r2SCAN molecular dynamics predicts that one impact of a neutral 5 eV H atom on monolayer WSe2 (at normal incidence, lateral offsets 0.51 Å from Se at the top and 1.48 Å from W 1.7 Å down from the top, surface at 0 K) (remark: not checked against measurements; the error in the total energy is over a tenth of the energy lost; one trajectory, not a mean) has a kinetic energy of the scattered H of 4.82 eV and a percentage of initial kinetic energy retained by the reflected hydrogen of 96.5 %.